DFT results

[r2SCAN+rVV10 with HSE06 band edges] Nb3Pt(100) on TlF3(101) (remark: this method failed a lab check: a barrier's change between two metals on one substrate): Schottky barrier height for electrons = -0.980 eV, Schottky barrier height for holes = 4.22 eV
[r2SCAN+rVV10 with HSE06 band edges] OsP2(101) deposited on GaAs(110), fit 2: E_v(film) - E_v(substrate) = -0.0506 eV, E_c(film) - E_c(substrate) = 0.0204 eV
[a dielectric-dependent hybrid with spin–orbit coupling] KTaxSb1−xO3 (x = 0.25)–KNbO3 heterointerface (substrate: SrTiO3(001)) (remark: this method failed a lab check: barrier for electrons): E_c(second layer) - E_c(first layer) = -0.0479 eV
[r2SCAN+rVV10 with HSE06 band edges] LaRhO3(100) deposited on Si(100), fit 3: E_v(film) - E_v(substrate) = -1.11 eV, E_c(film) - E_c(substrate) = -0.0823 eV
[r2SCAN+rVV10 with HSE06 band edges] ZnO2H2(001) deposited on MgF2(100): E_v(film) - E_v(substrate) = 2.42 eV, E_c(film) - E_c(substrate) = -2.29 eV
[r2SCAN+rVV10] TiRu(110)/hexagonal MoTe2(0001): minimum distance across the interface d_min = 2.58 angstrom, interfacial dipole energy = 0.324 eV
[r2SCAN+rVV10 with HSE06 band edges] AlInP2(100) [zincblende (110)] deposited on Cs2HgO2(101), fit 4: E_v(film) - E_v(substrate) = 0.0966 eV, E_c(film) - E_c(substrate) = -1.12 eV
[r2SCAN+rVV10 with HSE06 band edges] 1L-phosphorene/1L-MoSe2: E_c(top layer) - E_c(bottom layer) = -0.00525 eV
[r2SCAN+rVV10] Ni(100)/LaZn(100): work of separation per unit area = 3.69 J m⁻², minimum distance across the interface d_min = 2.29 angstrom, Φ(film) − Φ(substrate) = 0.972 eV
[r2SCAN+rVV10] P63/mmc Ti2AlN(0001) on F-43m AlAs(111)A (remark: this method failed a lab check: work of separation): work of separation per unit area = 2.74 J m⁻²
[r2SCAN+rVV10 with HSE06 band edges] Pnma CaTiO3(010) on I41/amd TiO2(112): E_v(film) - E_v(substrate) = 0.125 eV, E_c(film) - E_c(substrate) = 0.460 eV
[r2SCAN+rVV10] YSb(100)/KN3(001): minimum distance across the interface d_min = 2.63 angstrom, interfacial dipole energy = 0.856 eV